Calculated properties

As measured, MoWC2 (hexagonal, P-6m2) has a band gap of 0 eV (a metal, no gap). According to GGA-PBE, MoWC₂ (Pmm2) (1 + 1 superlattice) has a calculated energy band gap of 0.00 eV.
Experiment gives HgS (cinnabar, P3121) a longitudinal speed of sound of 2.4 km/s and a transverse speed of sound of 1.27 km/s. At the LDA level, wurtzite HgS (P6₃mc) shows a Hill-averaged shear modulus G_H of 15.80 GPa, a Hill Young's modulus E_H of 43.94 GPa, an energy difference ΔE with respect to the zincblende phase of 3.09 meV atom⁻¹, a Poisson's ratio (Voigt–Reuss–Hill average) of 0.391, a longitudinal sound speed in the polycrystalline material of 3.353 km/s and a polycrystalline transverse sound velocity of 1.420 km/s.
According to AM05, W₃Ti₂ (I4/mmm) (on the lattice of W3Mo2) has a calculated energy band gap of 0.00 eV.
At the MACE-MPA-0 (machine-learned potential) level, D022 VAl3 (I4/mmm) (-0.8% uniaxial strain along [110]) (remark: without LO-TO splitting) shows a top zone-centre optical mode of 343 cm-1.